First-principles data

## orthorhombic (Pca2_1) Hf0.5Zr0.5O2(001) ferroelectric capacitor with W(110) electrodes at zero bias, 8 cation planes thick, ordered alloy, bcc W strained to fit the film, single domain, polarization counted from cubic fluorite, with Ga in place of all the outermost cations and 1/2 O removed for each outermost cation at its top interface, polarized toward the top interface
PBEsol on r2SCAN+rVV10 geometries results
remark: not checked against measurements; an interface reacted
Ez in the film (+z along the out-of-plane polarization): 1.8 MV/cm

## a shorted capacitor of polar (Pca21) HfO2 (001) between W(110) electrodes, 10 cation planes thick, bcc W strained to fit the film, abrupt single-domain model, polarization counted from cubic fluorite
RPBE on r2SCAN+rVV10 geometries results
remark: not checked against measurements
Ez in the film (+z along the out-of-plane polarization): 2.0 MV/cm